compound	symmetry	case	theory	remark	result	experimental value
Hf3ZrO8	P-42m	-2.25% biaxial strain in the (001) plane, other dimensions held	PBE	-	average electron effective mass 1.02 m₀	-
SiCO₄	#3	-3.6% biaxial strain parallel to (010)	CHGNet 0.3.0 (machine-learned potential)	-	energy difference ΔE with respect to the unstrained lattice 16.82 meV per atom; ⟨σ∥⟩ (tension positive) -7.718 GPa	-
ordered Zr₀.₅Ti₀.₅S₂	#115	-	rSCAN	-	calculated lowest direct bandgap 0.584 eV	-
Zn₄S₂SeTe	#160	-	PBE	doubtful: the gap is so narrow that the bands may be inverted	average electron effective mass 0.10 m₀	-
Lu2O3	P-3m1	on the lattice of La2O3	PBE	-	mean nearest-neighbour (NN) spacing 2.378 angstrom; mean distance d_avg of the 7 nearest atoms from the Lu site 2.538 angstrom	-
Li₂BiSbO₆	#146	-1.6% biaxial strain parallel to (0001)	LDA	-	average electron effective mass 0.46 m₀	-
In₃GaSe₃S	-	isolated sheet	r2SCAN	-	average electron effective mass 0.20 m₀	-
TaNb3Si3Ge	Pm	-	r2SCAN	-	a 5.038 angstrom; length of lattice vector b 3.388 angstrom; c lattice constant 7.639 angstrom; mass per unit volume 7.852 g/cc; mean nearest-neighbour (NN) spacing 2.585 angstrom; cell angle beta (conventional cell) 90.04 °	-
NiTeSe	#156	uniaxial [0001] strain of -1%	WC	-	density of electronic states g(E) within roughly 0.2 eV on either side of the Fermi level 0.478 states/eV per atom; Fermi velocity averaged over the Fermi surface 5.542 10⁵ m/s	-
WNbSe₂Te₂	#156	-	rev-vdW-DF2	-	density of electronic states g(E) within roughly 0.2 eV on either side of the Fermi level 0.570 states/eV per atom	-
Ba₂BiNbO₆	#87	-	r2SCAN	-	mass per unit volume 7.084 g/cc; mean nearest-neighbour (NN) spacing 2.188 angstrom; a 6.028 angstrom; c lattice constant 8.677 angstrom; mean distance d_avg of the 8 nearest atoms from the Ba site 2.898 angstrom	-
ordered Cd₀.₅Zn₀.₅O	#160	-0.5% biaxial strain parallel to (11-20)	PBE	-	lowest zone-center optical phonon frequency (negative if imaginary) 61.83 cm^-1	-
CuPt-ordered Ga₀.₅Al₀.₅As	-	uniaxial [0001] strain of +3%, laterally clamped	GFN1-xTB (tight binding)	without LO-TO splitting	maximum zone-center phonon frequency (no LO-TO splitting) 307 cm^-1	-
ordered Sn₀.₂₅Si₀.₂₅Ge₀.₅	#115	-	LAK	-	E_form 0.10 eV atom⁻¹	-
Ba3SrTe4	Pm-3m	+2% uniaxial strain along [110]	PBE	-	average electron effective mass 0.36 m₀	-
RuCoCuAl₃	#38	-	PBE	-	net magnetic moment μ 0.08 Bohr magnetons per atom	-
NbMnFe4	P-6m2	-	SevenNet-l3i5 (machine-learned potential)	-	E_form -0.08 eV atom⁻¹	-
corundum-type titanium(III) oxide	-	-	PBEsol	-	a 5.043 angstrom; c lattice constant 13.88 angstrom; mass per unit volume 4.683 g/cc; mean nearest-neighbour (NN) spacing 2.000 angstrom; minimum first-shell distance around Ti 2.000 angstrom; distance from titanium to the furthest atom in its first coordination sphere 2.056 angstrom	a = 5.139, c = 13.659 Å (D5_1), density 4.6 g/cm³ (trigonal)
Mg4GeSiO8	P3m1	+1.6% uniaxial strain along [0001]	GLLB-SC	doubtful: the differences between the cells may be largely numerical noise or rounding	average electron effective mass 0.51 m₀	-
Sr₂Cu₃O₅	#71	-1% biaxial strain parallel to (100)	PET-OMAD-S (machine-learned potential)	-	volume per atom 12.0 Å^3/atom	-
quartz (silica)	#154	-	PBEsol	-	total energy with respect to the P3121 structure 0.00 meV per atom	-
Mn₂P₂S₃Se₃	#8	-1% biaxial strain parallel to (001)	LDA	-	net magnetic moment μ 0.00 Bohr magnetons per atom	-
TiMoGe₂Si₂	#5	-	PBEsol	-	density of electronic states g(E) within roughly 0.2 eV on either side of the Fermi level 0.456 states/eV per atom	-
Ruddlesden–Popper bilayer strontium ruthenate	#139	-	PBE	-	a 3.970 angstrom; c lattice constant 20.44 angstrom; mass per unit volume 5.948 g/cc; mean nearest-neighbour (NN) spacing 2.136 angstrom; minimum first-shell distance around Sr 2.452 angstrom; distance from strontium to the furthest atom in its first coordination sphere 2.818 angstrom	a = 3.89, c = 20.552 Å (Sr3Ti2O7 type)